First-principles data

crystal	space group	case	method	remark	result
amorphous ternary oxide containing indium and gallium in a mole ratio of 3 to 1	-	O atom (bonded to 2 In and 1 Ga; 3.62 Å from the defect) at interstitial H (charge -1; as H on metal; nearest metals In at 1.7 Å, In at 2.0 Å, In at 3.0 Å, In at 3.3 Å and In at 3.4 Å)	r2SCAN meta-GGA	not checked against measurements; a learned potential made the glass; usually not the lowest form at this charge; without the cell's charged background, about 0.2 eV higher per unit of positive charge; with the core hole its sign may differ	O 1s binding energy shift without final-state effects, relative to the O average in the defect-free film 0.11 eV; initial-state ΔBE(O 1s) vs. the same atom without the defect 0.01 eV
HfZrO4	Pc	Al on Hf's site next to Ti on Hf's site, polar orthorhombic phase, Hf and Zr in alternate (001) planes, charge -2, spin 1/2, about C1 symmetry, nucleus: O with 2 Zr at 2.09 to 2.22 Å, 1 Al at 2.10 Å and 1 Ti at 2.12 Å, 2.12 Å from the atom with the most spin	HSE06 hybrid DFT	-	smallest-magnitude principal value of the ¹⁷O hyperfine tensor -1.79 MHz; principal component of A(¹⁷O) with the second-largest magnitude 4.26 MHz; largest-magnitude principal value of the ¹⁷O hyperfine tensor 4.78 MHz; core correction A_1c to the ¹⁷O Fermi-contact hyperfine coupling 0.47 MHz
Ge(111), with one H on each top Ge atom	-	etch step (*Ge)GeCl3 → *GeCl + GeCl2(g) (GeCl2 leaving; once the site has reacted with 2 HCl), 1.25 nm² cell	r²SCAN+rVV10	-	difference in outward supercell dipole between the transition state and the starting surface (TS minus surface) -0.69 e Å; transition-state Hirshfeld charge of the reacting chlorine atom -0.19 e
NH3-assisted Si(NHSiH3)2(NH2)-NH2 + H2O reaction (aqueous Si–N cleavage, silicon nitride cluster model)	-	microsolvated by 3 extra waters, 1 mol/L etchant, associative route	PBE0-D3(BJ)/SMD//B3LYP-D4	this method missed its lab check	ΔG_RC relative to isolated reactants (T = 25 °C) 13.7 kJ/mol; ΔG at 25 °C from the separated reactants to the first transition state (Si–O bond formation with hydrogen transfer) 61.6 kJ/mol; free energy of intermediate 1 (adduct) at 25 °C with respect to the separated reactants 60.5 kJ/mol; ΔG(separated reactants → adduct Int2) at 25 °C 6.7 kJ/mol; ΔG_PC relative to isolated reactants (T = 25 °C) -34.7 kJ/mol
wurtzite BeO	-	V_O-Li_Be pair, lowest-energy structure taken separately for each charge	DD-r²SCAN	not checked against measurements	lowest principal value of the elastic dipole tensor for q = +1, E_F = E_VBM (positive = expansive) 7.0 eV; intermediate principal value of the elastic dipole tensor (positive = expansive) for charge state +1, Fermi level at the VBM 11.0 eV; largest principal value of the elastic dipole tensor in charge state +1 with the Fermi level at the VBM (positive for lattice expansion) 13.1 eV
single Ti adatom at an A step (with a square microfacet) of Hf(0001)	-	-	transition-state theory on PBEsol	the same calculation in r2SCAN+rVV10 missed its lab check on barriers; only a scale, as the barrier is under 3 kT	per-path rate constant for adatom hopping on the terrace at 25 °C 9e+10 s⁻¹; per-path rate constant for adatom hopping on the terrace at 100 °C 1.7e+11 s⁻¹; per-path rate constant for adatom hopping on the terrace at 250 °C 3.3e+11 s⁻¹; per-path rate constant for adatom hopping on the terrace at 400 °C 4.8e+11 s⁻¹
fluorinated m-HfO2 (001) bearing 7.6 bridge-bonded F per nm²	-	recoil ejection of Hf from the surface, kick 25° from the outward normal at a random open azimuth to the Hf atom, which has 4 Hf-O and 2 Hf-F bonds to the surface and lies 1.13 Å below the highest atom, 1.06 nm² cell at 0 K, one trajectory after a recoil of 30.67 eV, the departing fragment being the kicked atoms with any ligands that hung on them, less any that have broken away	r²SCAN molecular dynamics	may be off, as the trajectory didn't conserve energy well	peak retarding force on the leaving fragment 8.91 eV/Å; height gained by the departing fragment at the maximum pull-back force 7.22 Å
reaction Ti(CH3)2Cp2* → Ti(CH3)Cp2* + CH3* on Si-terminated C54-TiSi2(111) precovered with 8.8 Cl per nm²	-	supercell area of 1.82 nm²	r²SCAN+rVV10//rev-vdW-DF2	the same calculation in rev-vdW-DF2 missed its lab check on clean surfaces' barriers; the barrier may be far too high, as the path may not begin at the reactant's lowest pose; the surface itself rearranges; counts from the reactant's rearranged layer; the top may be too high, as its layer is in a higher form than the reactant's; may include a further rebuilding of the surface; any barrier to entering the layer is left out; no saddle, and the path may rise further	maximum energy along the proposed reaction path, relative to the gas-phase reactant -0.02 eV
amorphous ternary oxide containing indium and zinc in a mole ratio of 5 to 1	-	hydroxyl's O at an O vacancy holding two H (charge +2)	r2SCAN meta-GGA	such values missed their lab check; a learned potential made the glass; some sites include a lasting rearrangement of the glass	¹⁷O C_Q magnitude (mean of 7 sites) 5.24 MHz; ¹⁷O NMR quadrupolar coupling magnitude abs(C_Q), lowest of 7 sites 3.52 MHz; unsigned ¹⁷O QCC (C_Q), max. over 7 sites 6.18 MHz; ¹⁷O NQCC (C_Q) magnitude scatter (1σ, N = 7 sites) 1.12 MHz
α-Al2O3	R-3c	Ca on Al's site next to Mg on Al's site, charge -1, spin 1/2, about C1 symmetry, nucleus: Ca with 6 O at 2.08 to 2.33 Å, part of the defect, 2.12 Å from the atom with the most spin	PBEsol on HSE06 geometries	the isotropic part lacks core polarization	a_iso for calcium-43 -7.78 MHz; anisotropic ⁴³Ca hyperfine constant b (A∥ = a + 2b) -4.79 MHz
MgO	No. 225	Na_Mg-Na_Mg pair, lowest-energy structure taken separately for each charge	HSE06 hybrid DFT	the supercell may bias an open shell's anisotropy; not checked against measurements	lowest eigenvalue of the elastic dipole tensor in charge state 0 (positive for lattice expansion) 6.5 eV; second-largest principal component of the elastic dipole tensor for charge state 0 (positive if the defect expands the lattice) 13.6 eV; largest eigenvalue of the defect force-dipole tensor at charge 0 (positive when the defect expands the lattice) 16.5 eV
the gas-phase ion-pair formation e⁻ + CoCp(CO)(CNMe) → CoCp(CO)⁺ + CNMe⁻ (as loosely held pieces) + e⁻	-	CNMe: methyl isocyanide	B2GP-PLYP-D3(BJ)//ωB97X-D3(BJ)	not checked against measurements; the double hybrid and the other functionals disagree; a ground state's spin is unsure	minimum energy thermochemically required for the reaction at 0 K 10.41 eV
β-Si3N4(0001) functionalized with 6.0 NH2 and 6.0 NH per square nanometer	-	reaction N-Ti(NMe2)3* + NH3 + NH3 → N-Ti(NH2)(NMe2)2* + HNMe2 + NH3 (co-reactant's ligand exchange; following N-H* + Ti(NMe2)4 → N-Ti(NMe2)3* + HNMe2; the grafted Ti is bonded to one NH of the surface), cell area 1.50 nm²	rev-vdW-DF2//r²SCAN+rVV10	not checked against measurements	joint adsorption energy of both molecules before reaction, negative if bound -0.61 eV; final-state energy with the by-product desorbed, referenced to the isolated reactants 0.09 eV; ΔE_rxn (separated reactants → separated products, best site found) -0.03 eV; reaction energy from isolated reactants to adsorbed products (before desorption) -0.21 eV; product desorption energy, both gaseous products 0.30 eV
bare Al(111)	-	ordered monolayer of the sulfonic acid C10H5F17O3S (R-SO3H → RSO3* + ½ H2, R = 1H,1H,2H,2H-perfluorodecyl), 3.63 molecules per nm², 1 per cell	optB88-vdW on rev-vdW-DF2 geometries	this kind of calculation missed its lab check; such changes were mostly too negative; noisy by about 0.05 eV; a thicker slab binds a little more weakly	coating-induced work function change 0.78 eV
monoclinic ZrO2	No. 14	S_i defect, in the most stable geometry along its diffusion pathway	DFT (PBEsol)	a rival form or path lies close; not checked against measurements	lowest principal value of the elastic dipole tensor for q = +2, E_F = E_VBM (positive = expansive) 6.7 eV; intermediate principal value of the elastic dipole tensor (positive = expansive) for charge state +2, Fermi level at the VBM 10.3 eV; largest principal value of the elastic dipole tensor in charge state +2 with the Fermi level at the VBM (positive for lattice expansion) 18.2 eV
amorphous In-Ga-Zn oxide (In:Ga:Zn = 10:1:1)	-	O atom (bonded to 4 In; 2.68 Å from the defect) at an O vacancy with one H 3.1 Å away (charge -1; as H on metal; the missing O was bonded to 4 In; the metals nearest to the vacant site are In at 1.7 Å, In at 1.9 Å, In at 2.2 Å, In at 3.1 Å and In at 3.7 Å)	r2SCAN meta-GGA	such values missed their lab check; a learned potential made the glass; it may ionize in a larger cell; metals trap two of the electrons, and in HSE06 such forms are almost never as stable as charge +1	electric quadrupole coupling constant C_Q of the O-17 nucleus 1.48 MHz; quadrupole asymmetry parameter η 0.54